compound	space group	case	method	remark	isotropic HFC of ⁸⁷Sr [MHz]	⁸⁷Sr anisotropic hyperfine coupling b (A∥ = a + 2b) [MHz]
HfZrO4	Pc, monoclinic	pair made of a nitrogen dopant on an oxygen site and a strontium dopant on a hafnium site, polar orthorhombic phase, Hf and Zr in alternate (001) planes, charge 0, spin 1/2, on the O site with 2 Hf and 1 Zr at a mean 2.11 Å, about C1 symmetry, nucleus: Sr with 7 O at 2.34 to 2.93 Å and 1 N at 2.70 Å, part of the defect, 2.7 Å from the atom with the most spin	PBEsol on HSE06 geometries	the isotropic part lacks core polarization	0.23	-0.28